Computed values

- FeSi (F-43m): DFT (LDA) net magnetic moment μ 0.00 μB per atom; vs experimental value: FeSi (phase not stated): saturation moment per atom = 0.1 μB (5 K, disordered alloy, per Fe atom, magnetisation measurements)
- PdCa8 (Fm-3m, #225): DFT-PBEsol average volume per atom 37.7 Å³/atom
- C6H5I2N (P212121), +1% biaxial strain in the (010) plane: r2SCAN+D3(BJ)-ATM theoretical lowest direct band-gap energy E_dir 3.044 eV
- Be4KAs2P (R-3m, #166), at the lattice parameters of RbBe4As2P: DFT-HSE06 ⟨d_NN⟩ 2.360 Å, average K-site bond length (18 nearest neighbors) 3.640 Å